Simulation summary

formula & symmetry & system & functional & remark & result \\
\hline
rutile MgF$_{2}$ & - & Bi$_{\mathrm{Mg}}$ & HSE06 hybrid DFT & a charge may not be stable; the carriers may be the host's own & highest thermodynamically stable charge state 3 e \\
cubic GaSb & - & K$_{\mathrm{i}}$ & HSE06 hybrid DFT & a lower state may be missing; this method missed its lab check & highest thermodynamically stable charge state 1 e; q$_{min}$ (lowest stable charge state) 0.00 e \\
cadmoselite (CdSe) & - & Au$_{\mathrm{Cd}}$ & HSE06 hybrid DFT & a further charge may be stable & highest thermodynamically stable charge state 0.00 e; q$_{min}$ (lowest stable charge state) -1 e \\
inverse spinel Zn$_{2}$SnO$_{4}$ & P4$_{1}$22 & Ga$_{\mathrm{Sn}}$ & r²SCAN with HSE06 band edges & a further charge may be stable; this method missed its lab check & highest thermodynamically stable charge state 1 e; q$_{min}$ (lowest stable charge state) -1 e \\
ordered Mg$_{0.5}$Zn$_{0.5}$Se & P-4m2 & Hf$_{\mathrm{Zn}}$, ordered phase of the alloy & HSE06 hybrid DFT & - & highest thermodynamically stable charge state 2 e; q$_{min}$ (lowest stable charge state) 0.00 e \\
rhombohedral Sb2Te3 & R-3m & Mn on Sb's site & DD-RSH-CAM & a further charge may be stable; this method missed its lab check & highest thermodynamically stable charge state 0.00 e; q$_{min}$ (lowest stable charge state) -1 e \\
CuAu-ordered GaAlAs2 & P-4m2 & Nb on Al's site, an ordered alloy & HSE06 hybrid DFT & a charge may not be stable & highest thermodynamically stable charge state 2 e \\
monoclinic HfO$_{2}$ & - & Zr$_{\mathrm{Hf}}$ & HSE06 hybrid DFT & a further charge may be stable & highest thermodynamically stable charge state 0.00 e; q$_{min}$ (lowest stable charge state) -1 e \\
ordered Ga$_{0.875}$Al$_{0.125}$As & F-43m & Mo$_{\mathrm{i}}$, ordered phase of the alloy & r²SCAN with HSE06 band edges & a lower state may be missing; a further charge may be stable & highest thermodynamically stable charge state 2 e; q$_{min}$ (lowest stable charge state) 0.00 e \\
zinc-blende AlP & F-43m & Rh$_{\mathrm{Al}}$ & HSE06 hybrid DFT & a charge may not be stable & highest thermodynamically stable charge state 2 e \\
ordered Mg$_{0.125}$Zn$_{0.875}$Se & F-43m & B$_{\mathrm{Mg}}$, ordered phase of the alloy & DD-RSH-CAM & a charge may not be stable; a further charge may be stable; this method missed its lab check & highest thermodynamically stable charge state 1 e; q$_{min}$ (lowest stable charge state) -1 e \\
InAl3As4 & P-43m & interstitial Li, an ordered alloy & r²SCAN with HSE06 band edges & a lower state may be missing & highest thermodynamically stable charge state 1 e; q$_{min}$ (lowest stable charge state) 0.00 e \\